Simulation summary

r2SCAN gives Ca$_2$Li$_3$PN$_4$ (space group P$\bar{3}$m1, no. 164) a crystal density of 2.87 g/cc, an energy relative to competing phases of 54 meV/atom and an E$_{coh}$ of 4.12 eV per atom.

r²SCAN+rVV10 gives ReI3 (space group Pmmn) a crystal density of 6.95 g/cc, an energy relative to competing phases of 154 meV/atom and an E$_{coh}$ of 3.01 eV per atom. Measurements on ReI3 (phase not stated) find a density of 6.37 g/cm³.

r2SCAN predicts that Lu$_2$KTe$_4$ (space group R$\bar{3}$m, no. 166) has a crystal density of 6.19 g/cc, an energy relative to competing phases of 108 meV/atom, an E$_{coh}$ of 4.00 eV per atom and a total density of states (TDOS) at E$_F$ of 0.43 per eV per atom.

r2SCAN gives ThCe$_2$PbGe$_4$O$_{16}$ (space group C222, no. 21) a crystal density of 6.47 g/cc, an energy relative to competing phases of 56 meV/atom and an E$_{coh}$ of 5.67 eV per atom.

r2SCAN gives ZnCuLiGeS$_4$ (space group I$\bar{4}$, no. 82) a crystal density of 3.64 g/cc, an energy relative to competing phases of 0 meV/atom and an E$_{coh}$ of 3.63 eV per atom.

r²SCAN+rVV10 predicts that BaCdSiTe4 (space group Ama2) has a crystal density of 5.23 g/cc, an energy relative to competing phases of 2 meV/atom and an E$_{coh}$ of 3.45 eV per atom.

r2SCAN gives SrCa2(OH)F5 (space group P3m1) a crystal density of 3.50 g/cc, an energy relative to competing phases of 63 meV/atom and an E$_{coh}$ of 5.16 eV per atom.

r²SCAN+rVV10 gives HgAs2O6 (space group P-31m) a crystal density of 7.23 g/cc, an energy relative to competing phases of -78 meV/atom and an E$_{coh}$ of 3.84 eV per atom.